Computed values

Ni4Pt3Fe6Mn (space group P4mm), cobalt substitutional on iron (Co_{Fe}) (site 4 of 6), 8.33% Co substitution by DFT-PBEsol -> density of states within about 0.4 eV of the Fermi level 0.885 states/eV per atom, spin polarisation near the Fermi level -34.94 %, net spin moment of the cell 45.87 μB, largest spin moment on one atom 3.244 μB
In9LaCa2 (space group P4/mmm) by DFT-r2SCAN -> density of states within about 0.4 eV of the Fermi level 0.471 states/eV per atom
Al2Co3Hf (space group P-3m1), neutral cobalt vacancy defect (Vac_{Co}) (next to 4 Al and 4 Hf), 36-atom host supercell by BEEF-vdW -> density of states within about 0.4 eV of the Fermi level 0.529 states/eV per atom, spin polarisation near the Fermi level 20.52 %, net spin moment of the cell 3.534 μB, largest spin moment on one atom 0.601 μB
Mo2WZrS8 (space group P-6m2), rhenium substitutional on molybdenum (Re_{Mo}), site fraction 1/6 by rVV10 -> density of states within about 0.4 eV of the Fermi level 0.286 states/eV per atom